Simulation summary

Q: What does r2SCAN+rVV10 give for a substrate-free Hf<sub>0.5</sub>Zr<sub>0.5</sub>O<sub>2</sub> film 6 cation layers thick, cut parallel to the (-111) plane of the monoclinic P21/c crystal (Hf and Zr in alternate planes, with 2 H2O taken up on each face, doped with 2 Gd for Hf and 1 O vacancy per 44 Å² cell, dopants in the middle layers) (remark: not checked against measurements)?
A: The average effective coordination number (ECN) of gadolinium atoms is 6.5, the ⟨d<sub>bond</sub>⟩ of Gd is 2.292 Å, the ⟨q<sub>Bader</sub>⟩ of Gd is 2.11 e, the Gd–Gd NN distance is 3.59 Å, the minimum distance between Gd and the oxygen vacancy is 1.91 Å and the mean Δ(bond vector) far from dopants is 0.05 Å.